DFT-r2SCAN run on ordered Sn0.1Ge0.2Si0.7 (space group P1), point defect Vac_Si[0] (site 6 of 7), supercell of 30 atoms (remark: doubtful: the moment doesn't fit the electron count, so bands are partly filled on this k-mesh) finished: net spin magnetic moment per cell = 0.881 Bohr magnetons, maximum local spin moment = 0.181 Bohr magnetons
MACE-MPA-0 (machine-learned potential) run on ZrSnS3Se (space group Imm2), Nb substituting for Sn, 1 in 4 finished: ΔE_sub = -1.8 eV
DFT-r2SCAN run on Ni4CuAg2 (space group Cmcm) finished: volume per atom = 13 Å³/atom
r²SCAN+rVV10 run on NiBiTe (space group Pmn2_1) finished: near-Fermi-level density of states (DOS, window half-width ≈ 0.4 eV) = 0.509 states/eV per atom
DFT-r2SCAN run on LiP (lithium monophosphide) (space group P2_1/c), (010) facet, film thickness 12.3 Å finished: E_vac − E_F = 4.4 eV
DFT-HSE06 run on ordered YSc1.5In1.5N4 (space group P-4m2), point defect Y_In[0] (site 3 of 3), supercell of 32 atoms finished: average outward movement of the atoms coordinating the defect site = 0.022 Å, maximum change in position of a host atom = 0.040 Å
rVV10 run on TiP2O6F2 (space group P-3m1) finished: E_f = -2.7 eV/atom
DFT-PBEsol run on rhombohedral neodymium oxide fluoride, (11-20) facet, film thickness 3.9 Å finished: E_vac − E_VBM = 3.2 eV